{"formula": "wurtzite gallium arsenide", "sg": "P63mc, #186", "case": "Ta(Ga) defect, on 1 of 24 sublattice sites", "xc": "PBEsol", "remark": "doubtful: the moment doesn't fit the electron count, so bands are partly filled on this k-mesh", "total spin magnetic moment of the cell [μB]": 1.75, "largest single-site spin moment (m_max) [μB]": 0.790}
{"formula": "RbMgBO3", "sg": "P213", "case": "neutral Mg vacancy, 24-atom cell", "xc": "LDA", "total spin magnetic moment of the cell [μB]": 2, "largest single-site spin moment (m_max) [μB]": 0.207}
{"formula": "Ga7P6Sb", "sg": "R3m, #160", "case": "Ga(P)^{0} defect (site 2 of 6), 42-atom supercell", "xc": "PBEsol", "remark": "doubtful: the moment doesn't fit the electron count, so bands are partly filled on this k-mesh", "total spin magnetic moment of the cell [μB]": 0.734, "largest single-site spin moment (m_max) [μB]": 0.067}
{"formula": "TiGeN2O", "sg": "Cc, #9", "case": "Ga(Ge) defect, on 1 of 6 sublattice sites", "xc": "PBEsol", "remark": "doubtful: the moment doesn't fit the electron count, so bands are partly filled on this k-mesh", "total spin magnetic moment of the cell [μB]": 0.778, "largest single-site spin moment (m_max) [μB]": 0.099}